PBEsol run on Ni₈Sb (space group I4/mmm) finished: N(E) within ~0.4 eV of EF = 1.512 states/eV per atom, near-EF spin polarization = -21.61 %, highest spin moment of any atom = 0.263 μB
r²SCAN+rVV10 run on Zr5RuCo4 (space group P4/mmm), (110) surface, 9.0 Å film (remark: doubtful: it includes the strain energy of another functional's geometry) finished: specific surface energy = 2.27 J m-2
r2SCAN run on PbSbO2I (space group Cmcm) (remark: doubtful: two programs disagree under PBEsol) finished: CBM effective mass = 0.36 m_e
HISS run on Sn₄Cd₂Te₃S₃ (space group Amm2) finished: volume per atom = 27.4 Å^3/atom
TM run on (100) Hf₃Zr₂Mn surface (space group Cmmm), 4.9 Å thick layer (remark: doubtful: it includes the strain energy of another functional's geometry) finished: specific surface energy = 1.87 J m-2
LDA run on (112̄0) RbLi₂SbBr₆ surface (space group R3̄), 10.3 Å thick layer finished: E_vac − E_VBM = 6.65 eV
SCAN+rVV10 run on PtS2 (space group Pbca), sheet, 4 layers finished: E_vac − E_VBM = 5.49 eV
MACE-MPA-0 (machine-learned potential) run on BaS₆ (space group C2/c) finished: formation enthalpy = -0.52 eV atom⁻¹
r2SCAN run on SrCuCrS₃ (space group P2₁/m), neutral V_Sr, calculated in a cell of 24 atoms (remark: doubtful: the moment doesn't fit the electron count, so bands are partly filled on this k-mesh) finished: net spin magnetic moment per cell = 10.67 μB, highest spin moment of any atom = 2.919 μB
PBEsol run on CaY₂Pd (space group P4/mmm) finished: wavenumber of the lowest-lying optical phonon at the Brillouin zone centre (negative if imaginary) = 76.34 cm-1
HSE06 run on (001) BaCu₂HfSe₄ surface (space group I222), 12.7 Å thick layer finished: mean nearest-neighbour (NN) spacing = 2.481 Å, geometric slab thickness excluding atomic radii = 11.64 Å, minimum interatomic distance = 2.304 Å
PBEsol run on (101̄0) CdSn₃Se₄ surface (space group R3̄m), 6.0 Å thick layer finished: electron affinity = 4.68 eV